| compound | symmetry | system | functional | remark | total spin magnetic moment of the cell [μB] | largest atomic spin magnetic moment [μB] |
|---|---|---|---|---|---|---|
| tetragonal NaMnBi | P4/nmm, No. 129 | neutral hydrogen at an interstitial site, calculated in a cell of 24 atoms | HSE06 | doubtful | 0.000 | 4.288 |
| monoclinic NaGeSbO5 | C2/c, No. 15 | gallium-on-germanium substitution, 1 of 6 replaced | TASK | - | 1.002 | 0.222 |